Calculated properties

Calculations on boron at the nitrogen position (next to 6 W) in W2MoN3 [P-6m2] (site fraction 1/12) with AM05 yield a N(E) within ~0.4 eV of EF of 0.470 states/eV per atom.
Calculations on Sc14HfTi [Amm2] with DFT-PBEsol yield a N(E) within ~0.4 eV of EF of 1.597 states/eV per atom.
With OFR2, we obtain for LaRu2Al2B [P4/mmm] a N(E) within ~0.4 eV of EF of 0.397 states/eV per atom.
Calculations on neutral hydrogen in an interstitial position in YSc2Zn [P4mm] (supercell of 32 atoms) with DFT-HSE06 yield a N(E) within ~0.4 eV of EF of 0.920 states/eV per atom.